DFT results

| crystal | space group | system | theory | remark | result |
|---|---|---|---|---|---|
| YZnIn6 | P4/mmm, No. 123 | Al_{In} center (site 1 of 2), on 1 of 24 sublattice sites | DFT-HSE06 | - | mean density of states in a window of roughly ±0.4 eV centred on EF 0.414 states/eV per atom |
| CaHf5Al2N2 | P-1, No. 2 | long dopant–dopant distance | DFT-r2SCAN | - | mean density of states in a window of roughly ±0.4 eV centred on EF 0.500 states/eV per atom; E_int of the pair (< 0 for attraction) 0.110 eV |
| Sc2Ga2Al | P4/mbm, No. 127 | neutral Va_{Ga} center, cell size N_atoms = 30 | DFT (LDA) | - | mean density of states in a window of roughly ±0.4 eV centred on EF 0.510 states/eV per atom |
| YZrBi | I4/mmm, No. 139 | - | DFT-PBEsol | - | mean density of states in a window of roughly ±0.4 eV centred on EF 0.917 states/eV per atom |
| fluorite-type CoSi2 | - | Nb_{Si} center, on 1 of 16 sublattice sites | vdW-DF3-opt2 | - | mean density of states in a window of roughly ±0.4 eV centred on EF 0.390 states/eV per atom |
| Pt4SSe4Te3 | Pm | neutral Pt-on-Se antisite (site 1 of 4), 24-atom cell | DFT-HSE06 | - | mean density of states in a window of roughly ±0.4 eV centred on EF 0.190 states/eV per atom |
| Ga5Al3N6As2 | P3m1 | neutral N vacancy (site 3 of 6), 48-atom cell | SCAN+rVV10 | - | mean density of states in a window of roughly ±0.4 eV centred on EF 0.140 states/eV per atom |
| SrMg9Y2 | R-3m | neutral Sr vacancy, 48-atom cell | DFT-PBEsol | - | mean density of states in a window of roughly ±0.4 eV centred on EF 0.867 states/eV per atom |
| Sc2Mn3Al | R-3m, No. 166 | neutral Mn_{Al} center, cell size N_atoms = 24 | DFT-r2SCAN | doubtful | mean density of states in a window of roughly ±0.4 eV centred on EF 1.115 states/eV per atom; spin polarisation near the Fermi level -21.63 %; total spin magnetic moment of the cell 21.54 Bohr magnetons; highest spin moment of any atom 2.966 Bohr magnetons |
| Mg2Ir5AlB2 | P4/mbm, No. 127 | neutral Mg_{Al} center, cell size N_atoms = 40 | DFT-HSE06 | - | mean density of states in a window of roughly ±0.4 eV centred on EF 0.216 states/eV per atom |
| Zr8C4O | P-4m2 | - | DFT-HSE06 | - | mean density of states in a window of roughly ±0.4 eV centred on EF 0.365 states/eV per atom |
| MoMnNi14 | P4/mmm | Fe substituting for Ni (site 1 of 5), 1 in 28 | DFT-r2SCAN | - | mean density of states in a window of roughly ±0.4 eV centred on EF 0.922 states/eV per atom; spin polarisation near the Fermi level -47.06 %; total spin magnetic moment of the cell 25.15 Bohr magnetons; highest spin moment of any atom 3.783 Bohr magnetons |
| Zr7C3N4 | Cm | B substituting for C (site 2 of 3), 1 in 9 | DFT-HSE06 | - | mean density of states in a window of roughly ±0.4 eV centred on EF 0.190 states/eV per atom |
| FeCo2Ni | P3m1 | - | DFT-HSE06 | - | mean density of states in a window of roughly ±0.4 eV centred on EF 0.442 states/eV per atom; spin polarisation near the Fermi level -49.55 %; highest spin moment of any atom 3.186 Bohr magnetons |
| Hf3TiC2N2 | C2/m, No. 12 | - | DFT-HSE06 | - | mean density of states in a window of roughly ±0.4 eV centred on EF 0.203 states/eV per atom |
| BaCaIr2N2 | P-4m2, No. 115 | - | DFT-PBEsol | - | mean density of states in a window of roughly ±0.4 eV centred on EF 0.386 states/eV per atom |
| YFe2SiP | I4mm, No. 107 | - | DFT-PBEsol | - | mean density of states in a window of roughly ±0.4 eV centred on EF 0.659 states/eV per atom |
| Mo5Ge3C | P6_3/mcm, No. 193 | Si_{C} center, on 1 of 4 sublattice sites | DFT (LDA) | - | mean density of states in a window of roughly ±0.4 eV centred on EF 0.787 states/eV per atom |
| CdAs4 | P2_1/c, No. 14 | - | revTPSS | - | mean density of states in a window of roughly ±0.4 eV centred on EF 0.091 states/eV per atom |
| Mg2NbIn | P4/mmm | Zn substituting for In, 1 in 8 | SG4 | - | mean density of states in a window of roughly ±0.4 eV centred on EF 0.415 states/eV per atom |
| Sc8As3Te3Se | R-3m | neutral H interstitial, 30-atom cell | DFT-PBEsol | - | mean density of states in a window of roughly ±0.4 eV centred on EF 0.536 states/eV per atom |
| TiIrGe | Pnma, No. 62 | - | OFR2 | - | mean density of states in a window of roughly ±0.4 eV centred on EF 0.668 states/eV per atom |
| Cu5Al4 | I4/mmm, No. 139 | Ni_{Cu} center (next to 4 Al and 8 Cu), on 1 of 15 sublattice sites | DFT-PBEsol | - | mean density of states in a window of roughly ±0.4 eV centred on EF 0.286 states/eV per atom |
| Y8FeGa2 | C2/m, No. 12 | - | MS0 | - | mean density of states in a window of roughly ±0.4 eV centred on EF 0.832 states/eV per atom |